With optB88-vdW//rev-vdW-DF2, we obtain for the reaction CHNH* → CNH* + H* on Ru(10-11) (remark: the same calculation in rev-vdW-DF2 missed its lab check) a transition-state energy relative to the adsorbed reactant of 0.83 eV.
With optB88-vdW//rev-vdW-DF2, we obtain for RhH(CO)3(a) → RhH(CO)2(a) + CO(a) on the rhodium (111) surface (remark: the same calculation in rev-vdW-DF2 missed its lab check) a transition-state energy relative to the adsorbed reactant of 0.19 eV.
Calculations on the decomposition of surface-bound SiCl2 to surface-bound SiCl and chlorine adatom on W(110) with r2SCAN+rVV10//rev-vdW-DF2 (remark: the same calculation in rev-vdW-DF2 missed its lab check; further bonds break past the saddle) yield a transition-state energy relative to the adsorbed reactant of 0.07 eV and a transition-state energy referenced to the vapor-phase reactant of -3.52 eV.
Calculations on the reaction SiH2* → SiH* + H* on Co/Si-terminated CoSi(100) with r2SCAN+rVV10//rev-vdW-DF2 (remark: the same calculation in rev-vdW-DF2 missed its lab check; the slab's lower magnetic state isn't used; the top lies below the separated reactants or products) yield a transition-state energy relative to the adsorbed reactant of 0.25 eV.
Calculations on the decomposition of surface-bound CH3N(CH3)CHO to surface-bound CH3N(CH3)CO and hydrogen adatom on Cu(111) with RPBE//rev-vdW-DF2 (remark: the reactant is unbound in this method, so this means little) yield a transition-state energy relative to the adsorbed reactant of 1.25 eV.
Calculations on the reaction Ni(iPr-dad)2* → Ni(CH3CH(CH3)NCHCHNC(CH3)CH3)(iPr-dad)* + H* on Ni/Si-terminated NiSi(111) (iPr-dad: 1,4-diisopropyl-1,4-diazabutadiene) with RPBE//rev-vdW-DF2 (remark: the reactant is unbound in this method, so this means little; the top lies below the separated reactants or products) yield a transition-state energy relative to the adsorbed reactant of -0.14 eV.
With r2SCAN+rVV10//rev-vdW-DF2, we obtain for the surface dissociation step CH3C(N)NH* + * → CH3C(N)N* + H* on Al/Co-terminated CoAl(110) (remark: the same calculation in rev-vdW-DF2 missed its lab check; the slab's lower magnetic state isn't used) a transition-state energy relative to the adsorbed reactant of 0.99 eV.
Calculations on the reaction SiH3N(CH3)2* → N(CH3)2* + SiH3* on Si-terminated IrSi(011) (axes b < a < c) precovered with 3.8 PF3 per nm² (1.57 nm² cell) with rev-vdW-DF2 (remark: this method missed its lab check on clean surfaces' barriers; only an estimate, as no saddle converged) yield a transition-state energy relative to the adsorbed reactant of 1.49 eV and a transition-state energy referenced to the vapor-phase reactant of 0.76 eV.
With optB88-vdW//rev-vdW-DF2, we obtain for *SiClF3 → *SiF3 + *Cl on C54-TiSi2(111) (Si-terminated) (remark: the same calculation in rev-vdW-DF2 missed its lab check) a transition-state energy relative to the adsorbed reactant of 0.73 eV and a transition-state energy referenced to the vapor-phase reactant of 0.39 eV.
With RPBE//rev-vdW-DF2, we obtain for N2* → 2 N* on B-precovered Mo(110) (23.2 B/nm²) (surface cell area 1.12 nm²) (remark: the reactant is unbound in this method, so this means little) a transition-state energy relative to the adsorbed reactant of 0.17 eV.
Calculations on the elementary step O2* → 2O* on the Ir(111) surface with r2SCAN+rVV10//rev-vdW-DF2 (remark: the same calculation in rev-vdW-DF2 missed its lab check) yield a transition-state energy relative to the adsorbed reactant of 0.22 eV and a transition-state energy referenced to the vapor-phase reactant of -1.32 eV.
Calculations on the surface dissociation step CH3N* + * → CH2N* + H* on Al/Rh-terminated RhAl(110) with RPBE//rev-vdW-DF2 yield a transition-state energy relative to the adsorbed reactant of 1.02 eV.
Calculations on Rh(CH2CHCH2)2* -> Rh(CH2CHCH2)(CH2CHCH)* + H* on RhSi(011) with the MnP structure, Si-terminated, in the b < a < c setting with r2SCAN+rVV10//rev-vdW-DF2 (remark: the same calculation in rev-vdW-DF2 missed its lab check) yield a transition-state energy relative to the adsorbed reactant of 0.74 eV.
With RPBE//rev-vdW-DF2, we obtain for the surface dissociation step CH3CH2CHC* + * → CH3CHCHC* + H* on Al/Sc-terminated Al3Sc(111) a transition-state energy relative to the adsorbed reactant of 0.86 eV.
Calculations on the surface reaction SiI3N(CH3)2(a) → SiI2N(CH3)2(a) + I(a) on the Si termination of hexagonal MoSi2(10-11) with rev-vdW-DF2 (remark: this method missed its lab check; the surface itself rearranges) yield a transition-state energy relative to the adsorbed reactant of 0.20 eV and a transition-state energy referenced to the vapor-phase reactant of -0.66 eV.
Calculations on the reaction NH2* → NH* + H* on N/Ti-terminated TiN(100) with rev-vdW-DF2 (remark: this method missed its lab check) yield a transition-state energy relative to the adsorbed reactant of 1.61 eV.